Computed values

Compound	Space group	Case	Functional	Remark	¹⁷O Fermi contact term [MHz]	Anisotropic ¹⁷O hyperfine coupling constant b (A∥ = a + 2b) [MHz]	¹⁷O C_Q [MHz]	Asymmetry of the EFG tensor	net spin within the atom's Voronoi cell [electrons]	Atomic s spin population ρ_s (PAW sphere) [electrons]
α-quartz SiO2	P3221	B on Si's site next to F on O's site, charge -1, spin 1/2, about C1 symmetry, nucleus: O with 2 Si at 1.60 to 1.65 Å, 1.65 Å from the atom with the most spin, the higher in isotropic coupling's size of 2 such	DFT-HSE06	this charge is never the stable one	-61.0	-5.47	-5.54	0.15	0.038	0.007
monoclinic hafnium oxide	No. 14	P dopant on an O site, charge +2, spin 1/2, on the O site with 3 Hf at a mean 2.08 Å, about C1 symmetry, nucleus: O with 4 Hf at 2.04 to 2.27 Å, 2.55 Å from the atom with the most spin	DFT-HSE06	this charge is never the stable one	-12.6	-3.53	-1.37	0.68	0.024	0.002